First-principles data

When the reaction Hf(NMe2)4 → Hf(NMe2)3* + NMe2* (Hf(NMe2)4 = tetrakis(dimethylamido)hafnium) at a full inhibitor layer of butanal (bound by butanal → C4H7O* + ½ H2; 6.1 per nm²), less one molecule per cell, on pristine Co(0001) (1.47 nm² cell) is calculated with rev-vdW-DF2//r2SCAN+rVV10 (remark: not checked against measurements; a structure isn't fully relaxed; from a constrained structure, not a true saddle; the reference layer relaxed to a lower form), the ΔETS (vs. separated reactants) is 3.39 eV and the Ea from the adsorbed state is 3.95 eV. When the reaction MoO2Cl2 → MoO2Cl* + Cl* at a full inhibitor layer of 1,2-ethanedithiol (bound by ethanedithiol → C2H5S2* + ½ H2; 3.4 per nm²) on TiN (100), bare (1.78 nm² cell) is calculated with optB88-vdW//r2SCAN+rVV10 (remark: not checked against measurements; from a constrained structure, not a true saddle; the inhibitors move aside, over an unknown barrier; the reference layer relaxed to a lower form), the ΔETS (vs. separated reactants) is -1.07 eV, the Ea from the adsorbed state is 0.89 eV and the shift of the transition-state energy by the inhibitor, inhibited less uninhibited surface, each at its best site is 2.41 eV.